Computed values

NiBeF6 (#148) | r²SCAN | formation energy: -2.23 eV per atom